DFT results

Task: estimate the r2SCAN+rVV10 result for the (11$\bar{2}$0)-plane 180° domain wall of wz-Al$_{0.667}$Mg$_{0.167}$Zr$_{0.167}$N (the armchair inversion boundary, one random arrangement of 240 sites).
Answer: avg. Al bond length, mid-domain 1.910 angstrom, avg. Mg bond length, mid-domain 2.062 angstrom, avg. Zr bond length, mid-domain 2.064 angstrom, mean Al bond length at the domain wall 1.905 angstrom, mean Mg bond length at the domain wall 2.058 angstrom and mean Zr bond length at the domain wall 2.069 angstrom